Calculated properties

| Formula | Space group | System | Method | Remark | me* [m0] |
|---|---|---|---|---|---|
| Sc3CuS3Se2 | P-62m | - | PBE | doubtful | 1.66 |
| alpha-germanium(II) selenide | - | free-standing 2D crystal, 1L nanosheet | PBE | doubtful | 0.19 |
| InGaSe2 | P63mc | free-standing 2D crystal, 3-layer slab | optB88-vdW | - | 0.14 |
| BiSbSe2Te | R3m | free-standing 2D crystal, 2-layer slab | PBEsol | - | 0.10 |
| KAgSb2S4 | C2 | - | PBEsol+D3 | - | 0.31 |
| In4GaP5 | R3m | - | r2SCAN+D3(BJ)-ATM | - | 0.10 |
| PdPtSe2S2 | P-1 | - | PBE | doubtful: it relaxed to a cell whose proportions differ from the given one's by over 8% | 0.88 |
| In2AlPAs2 | Imm2 | - | SCAN | - | 0.07 |
| Y2Sc2AlInN6 | Cm | - | vdW-DF-C09 | - | 0.36 |
| Fe2SbAsS2 | Pc | - | PBE | - | 0.98 |
| CsKPbO3 | P21/m | - | PBE+D3 | - | 0.45 |
| BaCaMoWO8 | I-4 | - | PBE | - | 2.40 |